Calculated properties

PW6B95-D3(BJ)//ωB97X-D3(BJ) predicts that the reactant adduct of the vapor-phase abstraction step Nb(CH3O)5 + H → Nb(CH3O)4(HCHO) + H2 (spin-1/2 state) (remark: not checked against measurements) has an enthalpy relative to the separated reactants at 298 K of -1.7 kJ/mol.
DFT (r2SCAN) predicts that silicon at the Σ3 (111)[1-10] symmetric tilt grain boundary in fcc rhodium (most favorable segregation site, 1 solute per 0.75 nm²) has a d_min(Si-Rh) at the Si solute of 2.65 Å, a q_Bader of the Si solute of 0.68 e and a V_Vor(Si solute) of 13.2 Å³.